formula; symmetry; case; functional; result
HfZr2S3Se3; R3; sheet, 2 layers; rVV10; hole mass (harmonic mean over directions) 0.220 m_e
ordered Ba0.5Sr1.5Au3; Amm2, #38; -; GGA-PBEsol; volume 27.2 Å³/atom